Simulation summary

With r2SCAN+rVV10, we obtain for the L12 VRh3 (110)/cubic ZnS (110) interface a shortest interatomic distance across the interface of 2.35 Å and a dipole-induced potential shift at the interface of -0.799 eV.

Calculations on the α-Ti2Se (110)/cubic LiBr (110) interface with r2SCAN+rVV10 yield a shortest interatomic distance across the interface of 2.59 Å and a dipole-induced potential shift at the interface of 0.794 eV.

Calculations on the cubic Ir (100)/cubic C (110) interface, coincidence cell 3 with r2SCAN+rVV10 yield a shortest interatomic distance across the interface of 2.03 Å.

With r2SCAN+rVV10, we obtain for the rutile RuO2 (101)/hexagonal WSe2 (0001) interface a shortest interatomic distance across the interface of 2.91 Å and a dipole-induced potential shift at the interface of 0.468 eV.

With r2SCAN+rVV10, we obtain for the hexagonal Ta2AlC (0001)/cubic Ge (111) interface a shortest interatomic distance across the interface of 2.63 Å and a dipole-induced potential shift at the interface of 0.530 eV.

Calculations on I41/amd HfSiO4(101) on Fd-3m C(100) with r2SCAN+rVV10 yield a shortest interatomic distance across the interface of 1.43 Å.

With r2SCAN+rVV10, we obtain for P213 PtAl(100) on Fm-3m CaO(100) a shortest interatomic distance across the interface of 1.93 Å and a dipole-induced potential shift at the interface of 2.99 eV.

With r2SCAN+rVV10, we obtain for the cubic TiC (100)/cubic BaSnO3 (110) interface, coincidence cell 3 a shortest interatomic distance across the interface of 1.39 Å and a dipole-induced potential shift at the interface of -0.0652 eV.

Calculations on the orthorhombic YGe3 (010)/cubic BAs (110) interface, coincidence cell 3 with r2SCAN+rVV10 yield a shortest interatomic distance across the interface of 2.03 Å and a dipole-induced potential shift at the interface of -0.279 eV.

With r2SCAN+rVV10, we obtain for I4/mmm ZrAl3(001) on Ia-3 In2O3(110) a shortest interatomic distance across the interface of 1.85 Å and a dipole-induced potential shift at the interface of 0.337 eV.

With r2SCAN+rVV10, we obtain for the fcc Pt (110)/cubic CsPbCl3 (100) interface, coincidence cell 4 a shortest interatomic distance across the interface of 2.33 Å and a dipole-induced potential shift at the interface of 0.802 eV.

Calculations on the orthorhombic TiSi (210)/monoclinic HfO2 (10-1) interface, coincidence cell 2 with r2SCAN+rVV10 yield a shortest interatomic distance across the interface of 1.79 Å and a dipole-induced potential shift at the interface of 0.960 eV.